First-principles data

intermetallic Co2PtMn [#47] | r2SCAN (remark: not the ground state; doubtful: it relaxed to a cell whose proportions differ from the given one's by over 8%) | net spin moment 2.04 μB/atom
zirconium niobium molybdenum boride ZrNb2MoB4 [#166] | r2SCAN | ΔHf -0.55 eV per atom
C4H6 [#12] | HISS | theoretical minimum direct band gap 6.894 eV
intermetallic Pt5Au3 [#166] | PBEsol | average volume per atom 15.7 Å³ per atom